Calculated properties

La2ScFeO6 [P-6m2] / PBE (remark: not the ground state) / volume: 14.8 Å³ per atom
hexagonal ordered Hg0.5Zn0.5S [P6_3mc, #186], +2.25% uniaxial strain along [1-100] / PBE+D3(BJ) / volume: 22.4 Å³ per atom
BaSrRu2O6 [P4/mmm], -1.5% biaxial strain in the (001) plane / SevenNet-l3i5 (machine-learned potential) / volume: 12.8 Å³ per atom
hexagonal CaPbP [P-6m2, #187] / MACE-MPA-0 (machine-learned potential) / volume: 27.2 Å³ per atom